When the etch step (*O)SiF(CH3)2 + HF(g) + H2O(g) → *OH + H2O(g) + SiF2(CH3)2(g) (HF breaking the last Si-O back bond, with H2O as the proton's relay) on low-cristobalite SiO2(101) carrying 4.9 single silanol (≡Si–OH) sites per nm² (periodic slab with a lateral area of 1.63 nm²) is calculated with HSE06-D3(BJ)//r2SCAN+rVV10, the theoretical thin-slab energy gap before the reaction step, taking surface states into account is 7.29 eV, the highest occupied orbital energy of the initial slab on the absolute vacuum scale is -8.41 eV, the slab LUMO energy vs. vacuum before the reaction step is -1.11 eV, the theoretical band gap E_g of the thin slab after reaction (surface states included, any gas-phase product removed) is 7.76 eV, the vacuum-aligned highest occupied level of the product slab, free of gaseous products is -9.21 eV and the vacuum-referenced energy of the slab's lowest unoccupied state after reaction and desorption of any volatile product is -1.45 eV.

When a free-standing (111) film of 6 cation layers cut from polar orthorhombic (Pca21) ZrO2 (polar axis c, 1×2 cell, with 2 × (OH⁻ added on the positive face and H⁺ added on the negative face), doped with 2 La for Zr and 1 O vacancy per 92 Å² cell, dopants in the outermost cation layer at the polarization's positive face) is calculated with r2SCAN+rVV10 (remark: not checked against measurements), the dopant solution energy (source: hexagonal La2O3, sink: monoclinic ZrO2) is -1.423 eV per La.

We ran r2SCAN meta-GGA on the N(C)–O(C) center in C in #227 (charge 0, Cs symmetry, atom: the defect's N, with 3 C as neighbours) and found that its single-atom spring constant k_max along the stiffest direction with all other atoms clamped is 50.8 eV/Å², its on-site force constant along the intermediate principal axis (all other atoms fixed) is 50.2 eV/Å² and its self-force constant along the softest principal axis with the rest of the lattice frozen is 30.0 eV/Å².

When the reaction TiCl4(g) + 8 SiH3Cl(g) → TiSi2(s) + 6 SiH2Cl2(g) + 6 H2(g) is calculated with optB88-vdW//rev-vdW-DF2 (remark: this method missed its lab check, putting depositions too far uphill), the ΔE_elec of reaction is -0.21 eV, the ΔG at 200 °C with each gas at 1 bar is -1.65 eV, the ΔG at 300 °C with each gas at 1 bar is -1.92 eV and the ΔG at 400 °C with each gas at 1 bar is -2.19 eV.

When the N(O)–Nb(Zr) center in monoclinic ZrO2 in #14 (charge 0, on the O site with 4 Zr at 2.15 to 2.27 Å, atom: N with 1 Nb at 1.95 Å and 3 Zr at 2.20 to 2.32 Å, part of the defect) is calculated with HSE06 ΔSCF on r2SCAN geometries (remark: such values missed their lab check), the N 1s BE shift referenced to the nitrogen-on-oxygen defect with charge -1 is 0.69 eV.

When an O atom (bonded to 4 Zn; 3.54 Å from the defect) (the higher in shift of 2 such) at interstitial H (charge +1; as a hydroxyl; nearest metals Zn at 2.3 Å, Zn at 2.3 Å, Zn at 2.6 Å, Zn at 2.6 Å and Zn at 2.7 Å) in amorphous In-Zn oxide (In:Zn = 1:5) is calculated with r2SCAN meta-GGA (remark: not checked against measurements; a learned potential made the glass; without the cell's charged background, about 0.2 eV higher per unit of positive charge; with the core hole its sign may differ), the initial-state O 1s core-level binding energy shift relative to the O average in the defect-free film is 0.15 eV and the O 1s BE shift (initial state only, same atom, defective minus pristine) is -0.17 eV.

When gaseous MoCl5(SH) (name: pentachloro(sulfanyl)molybdenum) is calculated with CCSD(T)//ωB97X-D3(BJ) (remark: not checked against measurements; a large triples correction), the vertical detachment energy of the anion is 4.64 eV.

When S on O's site near the interface of amorphous HfO2 on monolayer MoS2 (0.9 Å into the amorphous HfO2 from interface 2, at a site bonded to 3 Hf) is calculated with TASK (remark: one site in one model; shallow levels aren't counted; a nearby site is lower; a lower state of another sort isn't counted; includes a wider rearrangement of the stack; a more oxidized form may be more stable), the most stable charge state for E_F at the valence band maximum of monolayer MoS2 is 6 e and the lowest-energy charge state when the Fermi level is at the conduction band edge of the MoS2 monolayer is 0.00 e.

We ran DD-r2SCAN on the C(O)–La(Hf) center in monoclinic HfO2 (on O bonded to 4 Hf at 2.20 Å on average, magnetization 1 μB per cell at charge 0 and 0 μB per cell at charge -1) (remark: such barriers missed their lab check, and real ones can be far lower) and found that its classical barrier for electron capture at charge state 0 (configuration-coordinate diagram) is 0.73 eV and its non-radiative electron-capture barrier by Marcus theory, starting from charge state 0 is 0.59 eV.

When trimethylsilyldimethylamine adsorbed on unpassivated copper (110) (molecular adsorption, coverage 0.93 nm⁻²) is calculated with vdW-DF2 (remark: the same calculation in r2SCAN+rVV10 missed its lab check), the E_ads (negative for stable adsorption) is -0.75 eV.

When a polar Pca2_1 HfO2(001) slab between two RhAl(110) electrodes held at the same potential (8 cation planes thick, CsCl-type RhAl strained to fit the film, abrupt single-domain model, polarization counted from cubic fluorite, polarized from bottom to top, with one O moved from the film's outermost layer into the electrode at the bottom interface, one per 79 Å², neutral cell, planes counted from the interface that the polarization points away from) is calculated with r2SCAN+rVV10 (remark: not checked against measurements; an electrode reconstructed), the layer-resolved out-of-plane cation–anion polar shift (cation layer 2) is 0.31 Å, the layer-resolved out-of-plane cation–anion polar shift (cation layer 3) is 0.32 Å, the layer-resolved out-of-plane cation–anion polar shift (cation layer 4) is 0.32 Å, the layer-resolved out-of-plane cation–anion polar shift (cation layer 5) is 0.33 Å, the layer-resolved out-of-plane cation–anion polar shift (cation layer 6) is 0.33 Å and the layer-resolved out-of-plane cation–anion polar shift (cation layer 7) is 0.34 Å.

When the band of the symmetric N-H stretch of NH2 bonded to Hf (2 modes per cell) at the reacting site after the step N-Hf(NH2)(NEtMe)2* + NH3 → N-Hf(NH2)2(NEtMe)* + HNEtMe (earlier: Hf(NEtMe)4 binds at N-H and loses NEtMe as HNEtMe, then NH3 replaces the grafted group's NEtMe with NH2, releasing HNEtMe) on β-phase Si3N4 (0001) surface with areal densities of 6.0 NH2/nm² and 6.0 NH/nm² (lateral cell size 1.5 nm²) is calculated with r2SCAN+rVV10 (remark: the product may have lower forms), the ⟨d⟩ of the stretching bonds is 1.012 Å and the axial component of the bond's Cartesian interatomic force constant is 41.7 eV/Å².

We ran r2SCAN + T-matrix on a B(Mg) center in periclase (MgO) (neutral, off-center B, 1 unpaired electron) (remark: not checked against measurements; leaves out scattering by the defect's spin or reorientation) and found that its lowest resonant phonon-scattering frequency, sharp or broad, from the scattering phase shifts is 6.8 THz.

We ran RPBE on r2SCAN geometries on a Rh(N) center in MoN in #62 (remark: not checked against measurements; the perfect host can distort, which makes this less sure) and found that its solution energy of Rh relative to bulk Rh and N2 is 5.01 eV.

When a C dangling bond (backed by three Si, a C adatom over a second-layer C) with added SH near the interface of SiO2 on the polar faces of 4H-SiC (0.4 Å deep in amorphous SiO2 measured from interface 1, SiO2 on the (0001) Si face of 4H-SiC) is calculated with HSE06 hybrid DFT (remark: one site in one model; the passivant also bonds to other atoms; the defect moves or rebonds away from this site; this method missed its lab check), the isotropic hyperfine constant a_iso for C-13 on the atom carrying the most spin, charge state +1 is 218.4 MHz.

We ran r2SCAN meta-GGA on an N vacancy plus H close to the interface between Si3N4 and a polar face of GaN (Si3N4/GaN interface 1, gallium-polar (0001) orientation of the GaN, 3.9 Å into the GaN) (remark: one site in one model; not checked against measurements) and found that its H binding energy at fixed charge state q = +1 (free-atom reference, positive = bound) is 1.56 eV, its H binding energy at fixed charge state q = 0 (free-atom reference, positive = bound) is 2.48 eV, its H binding energy at fixed charge state q = -1 (free-atom reference, positive = bound) is 1.93 eV and its binding energy with respect to free atomic hydrogen for a Fermi level at the GaN conduction-band edge (positive means favourable) is 2.48 eV.

When an O atom (bonded to 4 In at 2.10 to 2.17 Å; 3.0 Å from the defect's centre; 2.4 Å into the amorphous In2O3 from the interface) at an O vacancy with added N (charge -1; at the interface) in a stack of amorphous HfO2 on amorphous In2O3 is calculated with PBEsol ΔSCF on HSE06 geometries (remark: atoms' shifts narrowly missed their lab check; one small model of the interface), the E_B − ⟨E_B⟩ for O 1s (average taken inside the amorphous In2O3 without the defect) is -0.63 eV, the O 1s ΔBE (initial-state part, ref. mean BE inside a-In2O3 without the defect) is -0.75 eV and the core-hole relaxation contribution to the O 1s chemical shift vs. the defect-free a-In2O3 interior average is 0.12 eV.

When (Be, Sb) co-doped anatase TiO2 (1 Be_Ti + 2 Sb_Ti in 16 f.u.) (lowest-energy configuration found, zero stress, space group P1) is calculated with GGA-PBEsol (remark: not checked against measurements), the wavenumber of the lowest-lying optic mode at the Brillouin-zone centre (48-atom cell, no LO–TO splitting) is 62 1/cm and the highest Γ-point optical phonon frequency (48-atom cell, without LO-TO splitting) is 956 1/cm.

When interstitial Mg in luzonite Ga3AlAs4 in P-43m (an ordered alloy) is calculated with DD-RSH-CAM (remark: a further charge may be stable; a lower state may be missing; the guest may have taken a host atom's site; this method missed its lab check), the minimum stable charge q_min is 0.00 e.

We ran HSE06 hybrid DFT on an N vacancy in the near-interface region of SiO2 on polar-face Al0.25Ga0.75N (0.7 Å into the Al0.25Ga0.75N from interface 2, the N face, (000-1), of Al0.25Ga0.75N against SiO2, at a site bonded to 1 Al + 2 Ga + 1 Si) (remark: one site in one model; a metastable level; the defect moves or rebonds away from this site; includes a wider rearrangement of the stack; its rebonding leaves an atom further out short of a bond; this method missed its lab check; includes rebonding) and found that its position of the vertical +2 → +3 level above the top of the valence band of Al0.25Ga0.75N is 0.40 eV, its ionic relaxation energy in charge state +3 after a vertical transition from charge state +2 is 1.69 eV and its mass-weighted distortion ΔQ (+3/+2) is 6.8 amu^½ Å.

We ran r2SCAN meta-GGA on BaSnO3 in #221 (cubic perovskite, uniaxial tensile stress along [100], all other stress components zero) (remark: past the first instability in r2SCAN) and found that its frequency of the softest non-translational phonon mode in a small supercell under 7.5% tensile strain (negative values denote imaginary modes) is -2.24 THz, its frequency of the softest non-translational phonon mode in a small supercell under 10% tensile strain (negative values denote imaginary modes) is -4.02 THz and its frequency of the softest non-translational phonon mode in a small supercell under 17.5% tensile strain (negative values denote imaginary modes) is -8.08 THz.

We ran GGA-PBEsol on a random distribution of Sn on the Si sublattice of CoSi2 in #225 (c = 2.9/100 per lattice site, or 4% relative to Si sites only) and found that its atomic RMSD from ideal lattice sites is 0.06 Å and its ε_max, largest principal strain against the volume-matched perfect crystal, in any cell, ±2 pp is 0.4 %.

When NiAl3 in #62 (cementite-type structure, axes c < a < b, in tension along [010], other stresses relaxed) is calculated with r2SCAN meta-GGA, the E_strain at tensile strain ε = 1% is 0.7 meV atom⁻¹, the E_strain at tensile strain ε = 2.5% is 4.5 meV atom⁻¹, the E_strain at tensile strain ε = 5% is 18.1 meV atom⁻¹, the E_strain at tensile strain ε = 7.5% is 37.7 meV atom⁻¹ and the E_strain at tensile strain ε = 10% is 60.7 meV atom⁻¹.

When an O atom (bonded to 4 In; 3.72 Å from the defect) at an O vacancy holding one H (charge +1; as H on metal; the missing O was bonded to 3 In and 1 Zn; nearest metals In at 2.1 Å, In at 2.2 Å, In at 2.6 Å, Zn at 3.3 Å and In at 3.4 Å) in amorphous In-Zn-O with In:Zn = 5:1 is calculated with LAK on r2SCAN geometries (remark: such values missed their lab check; a learned potential made the glass), the ¹⁷O quadrupole coupling C_Q (eQV_zz/h) is -2.28 MHz.

We ran r2SCAN meta-GGA on a Zn atom (bonded to 4 O; 3.63 Å from the defect) at an O vacancy (charge 0; the missing O was bonded to 4 Zn; nearest metals Zn at 1.6 Å, Zn at 1.8 Å, Zn at 1.8 Å, Zn at 2.9 Å and Zn at 3.1 Å) in amorphous phase of In-Ga-Zn-O with 1:3:6 cation stoichiometry (remark: not checked against measurements; a learned potential made the glass; with the core hole its sign may differ) and found that its initial-state Zn 1s core-level binding energy shift relative to the Zn average in the defect-free film is -0.05 eV and its Zn 1s BE shift (initial state only, same atom, defective minus pristine) is -0.04 eV.

We ran DD-r2SCAN on the C(O)–H(i) center in HfZrO4 in #7 (2Hf+1Zr-coordinated O site (mean 2.11 Å), net spin polarization 1 μB in the +2 charge state and 0 μB in the +1 charge state, +1 state taken in its metastable configuration) (remark: it has rearranged away from the named sites; one charge is never the lowest (negative U); such barriers missed their lab check, and real ones can be far lower) and found that its classical barrier for electron capture at charge state +2 (configuration-coordinate diagram) is 1.57 eV and its non-radiative electron-capture barrier by Marcus theory, starting from charge state +2 is 1.31 eV.

We ran PBE0-D3(BJ)//ωB97X-D3(BJ) on an intermediate of the gas-phase ligand exchange Ni(Me-amd)2 + BH3 → NiH(Me-amd) + BH2N(C(CH3)(NCH3))(CH3) (singlet, with both the old and the new bonds; Me-amd: N,N'-dimethylacetamidinate) (remark: not checked against measurements; spin-contaminated) and found that its enthalpy change from the free reactants at 298 K is -234.7 kJ/mol.

When the aqueous cleavage of the Si-O bond of Si(OH)3-OPO(OH)2 (a cluster model of phosphosilicate glass) by water (helped by NH3) (3 further explicit waters, etchant at 1 mol/L, associative path) is calculated with ωB97M-V/SMD//B3LYP-D4 (remark: this method missed its lab check; the change with temperature is unreliable), the ΔG‡ at 80 °C (maximum rise in G from the reactants or any prior minimum) is 51.8 kJ/mol and the log10 of the reaction rate per bond in 1/s from the Eyring equation at 80 °C with 1 M etchant is 5.2.

When an O atom (neighbours Ga at 1.85 Å (which has 5 O), Ga at 1.87 Å (5 O), Ga at 1.99 Å (5 O)) in amorphous In-Ga-Zn oxide (In:Ga:Zn = 1:4:1) (defect-free, quenched sample 5, 1 eV broadening, energy scale calibrated to ZnO's measured peak) is calculated with r2SCAN with half a core hole (remark: such values missed their lab check; a learned potential made the glass), the X-ray absorption onset E_onset at the O K edge (0.25 Mb criterion) is 532.80 eV, the spectral centroid E_c of the oxygen K-edge absorption in the range 528 to 548 eV is 539.28 eV, the O K-edge XANES peak energy (peak 1 of 3) is 535.0 eV, the hν at the 2nd of 3 O K-edge absorption maxima is 538.2 eV and the position of the 3rd of 3 oxygen K-edge X-ray absorption peaks is 540.7 eV.

When an In atom (bonded to 7 O; 2.36 Å from the defect) at interstitial H (charge -1; as a hydroxyl; nearest metals In at 2.1 Å, In at 2.4 Å, In at 2.4 Å, In at 2.7 Å and In at 2.8 Å) in amorphous In-Ga oxide (In:Ga = 2:1) is calculated with HSE06 on r2SCAN geometries (remark: such values missed their lab check, which had only other elements; a learned potential made the glass; the structure isn't a minimum in HSE06; it may ionize in a larger cell; metals trap two of the electrons, and in HSE06 such forms are almost never as stable as charge +1; the sign means little, as η is near 1), the ¹¹⁵In nuclear quadrupole coupling constant (C_Q) is -159 MHz.

We ran r2SCAN on r2SCAN+rVV10 geometries on the reaction P=O + H2 → P(H)-OH of one molecule with one P=O bond in B- and P-doped silica glass with B:P:Si = 3:2:14 (simulated as Si28B6P4O75) (at the bond giving the lowest saddle point located) (remark: barely checked against measurements; the glass is a bond-switching model; probably about 0.2 eV too low, to judge by coupled cluster on molecules) and found that its ΔE‡ relative to the molecule's lowest minimum beside the bond is 1.24 eV.

We ran binary-encounter-Bethe (BEB) theory on G0W0 levels//ωB97X-D3(BJ) on gaseous Sn(OMe)3 (name: trimethoxotin) (remark: not checked against measurements) and found that its 70 eV total electron ionisation (EI) cross-section is 18.6 Å², its 100 eV total electron ionisation (EI) cross-section is 18.3 Å², its 200 eV total electron ionisation (EI) cross-section is 14.8 Å², its 500 eV total electron ionisation (EI) cross-section is 8.82 Å² and its 1000 eV total electron ionisation (EI) cross-section is 5.38 Å².